W4Mo3 (space group I4/mmm), neutral tungsten vacancy (VW) (next to 4 Mo and 4 W), in the tungsten-rich limit, using a cell of 35 atoms by DFT-r2SCAN (remark: doubtful) => energy of formation 3.46 eV
(11-20)-oriented Pb2SSe surface (space group P3m1), film thickness 10.1 Å by DFT-PBE => electron affinity χ 2.97 eV
francisite (Cu3BiSe2O8Cl), neutral copper on the selenium site (CuSe), 30 atoms/cell by PBE+D3(BJ) => mean radial shift ⟨Δr⟩ of the defect's first neighbours (negative if inward) 0.220 angstrom, max. displacement of host atoms 0.359 angstrom
(100)-oriented Ti3Pt2NiGe3 surface (space group I-4m2), film thickness 8.3 Å by DFT-PBE => avg. NN distance rNN 2.471 angstrom, film thickness measured between the outermost atomic centers 6.318 angstrom, smallest interatomic separation 2.344 angstrom
HfZrSi2O8 (space group I-4m2), antimony-on-silicon substitution (SbSi) (site 1 of 2), 1-in-6 replacement by DFT-PBE => theoretical widest DOS gap near the Fermi level EF 2.598 eV, theoretical HOMO-LUMO energy gap ΔEHL 0.000 eV
BaZrAg2Sb4 (space group P4mm) by DFT (LDA) (remark: doubtful) => mean density of states in a window of roughly ±0.4 eV centred on EF 0.365 states/eV per atom
In4GaP5 (space group Cm), neutral In vacancy (site 2 of 4), 30-atom cell by DFT-PBE => mean radial shift ⟨Δr⟩ of the defect's first neighbours (negative if inward) -0.220 angstrom, max. displacement of host atoms 0.227 angstrom
PtAuSn8 (space group C2), neutral Au-on-Sn antisite (site 2 of 2), 30-atom cell by DFT-r2SCAN => mean radial shift ⟨Δr⟩ of the defect's first neighbours (negative if inward) -0.016 angstrom, max. displacement of host atoms 0.237 angstrom
(10-10)-oriented GaN surface, film thickness 11.0 Å by DFT-PBEsol => γ_surf 1.78 J/m2
Ni2B (space group I4/mcm) by vdW-DF2 => mean density of states in a window of roughly ±0.4 eV centred on EF 0.601 states/eV per atom
SiAl2 (space group I4/mmm), nickel-on-aluminum substitution (NiAl), 1-in-18 replacement by DFT (LDA) (remark: doubtful: it includes the strain energy of another functional's geometry) => substitutional energy -0.97 eV
NbSiC2 (space group R3m), (11-20) surface, 4.8 Å film by DFT-PBEsol => γ_surf 1.99 J/m2
antifluorite Na2Se (space group Fm-3m) by PET-OMAD-S (machine-learned potential) => formation energy from the elements -1.04 eV atom⁻¹ [observed: formation enthalpy = -343.2 kJ/mol]
MgZn3S3Se (space group R3m), neutral Mg-on-Zn antisite (next to 3 S and 1 Se), 32-atom cell by DFT-PBE => theoretical widest DOS gap near the Fermi level EF 1.752 eV, theoretical HOMO-LUMO energy gap ΔEHL 1.752 eV
TaNbP2 (space group Cm) by RPBE (remark: doubtful: it includes the strain energy of another functional's geometry) => formation energy from the elements -0.95 eV atom⁻¹
Li2TaNbO6 (space group Amm2) by DFT-PBEsol => formation energy from the elements -2.55 eV atom⁻¹
HfZrTi2O8 (space group Cm), neutral Ti vacancy (site 1 of 2), 36-atom cell by DFT-r2SCAN => mean radial shift ⟨Δr⟩ of the defect's first neighbours (negative if inward) 0.094 angstrom, max. displacement of host atoms 0.453 angstrom
rorisite (CaFCl) (space group P4/nmm), Cs substituting for Ca, 1 in 8 by DFT-r2SCAN => theoretical widest DOS gap near the Fermi level EF 6.342 eV, theoretical HOMO-LUMO energy gap ΔEHL 0.000 eV
TaSi2 (space group I4/mmm), (101) surface, 9.1 Å film by DFT-PBEsol => mean density of states in a window of roughly ±0.2 eV centred on EF 0.510 states/eV per atom
MgZnO2 (space group C2/m), antimony-on-magnesium substitution (SbMg) (site 2 of 2), 1-in-6 replacement by LDA+U => theoretical widest DOS gap near the Fermi level EF 1.282 eV, theoretical HOMO-LUMO energy gap ΔEHL 0.000 eV [observed: Mg0.5Zn0.5O (alloy): band gap = 4.5 eV (film, metastable solid solution)]
Mg2PtSi (space group P63/mmc), neutral magnesium vacancy (VMg), 32 atoms/cell by DFT (LDA) => mean radial shift ⟨Δr⟩ of the defect's first neighbours (negative if inward) -0.167 angstrom, max. displacement of host atoms 0.559 angstrom
SiS2 (space group P42/nmc), 2D sheet, 2 layers thick by r2SCAN+D3(BJ) => electron affinity χ 3.84 eV
ZrSeTe (space group P3m1), 2D sheet, 2 layers thick by optB86b-vdW => mean density of states in a window of roughly ±0.2 eV centred on EF 0.256 states/eV per atom
MnVO4 (space group Pmn21), (100) surface, 4.3 Å film by WC (remark: doubtful: it includes the strain energy of another functional's geometry) => γ_surf 1.25 J/m2
(010)-oriented In2Ga2AlAs5 surface (space group Cm), film thickness 8.2 Å by SCAN (remark: doubtful: it includes the strain energy of another functional's geometry) => γ_surf 0.65 J/m2
Ta3Nb3Ga4 (space group Amm2), tin-on-gallium substitution (SnGa) (site 1 of 3), 25% Sn substitution by LDA (VWN) => mean density of states in a window of roughly ±0.4 eV centred on EF 0.410 states/eV per atom
In2GaAlO6 (space group P-6m2), neutral aluminum on the indium site (AlIn), 30 atoms/cell by PBEsol+D3(BJ) => theoretical widest DOS gap near the Fermi level EF 1.677 eV, theoretical HOMO-LUMO energy gap ΔEHL 1.677 eV
Nb6PbSi (space group Pm-3) by DFT-r2SCAN => bulk modulus 176 GPa
1T-TiSe2 by optB88-vdW => mean density of states in a window of roughly ±0.4 eV centred on EF 0.303 states/eV per atom
(100)-oriented CdSb-type ZnAs surface, film thickness 8.6 Å by HSE06@PBE => ionisation energy 5.41 eV
K2GeAs2 (space group Ibam), neutral germanium vacancy (VGe), pure-element reservoirs, 30-atom supercell by PET-OMat-S (machine-learned potential) => energy of formation 2.98 eV
Ta3SiGe4 (space group P-43m) by DFT-PBE => ρ 7.256 g/cc, avg. NN distance rNN 2.477 angstrom, unit-cell parameter a 5.820 angstrom, average nearest-neighbor distance around Ta (CN = 4) 2.551 angstrom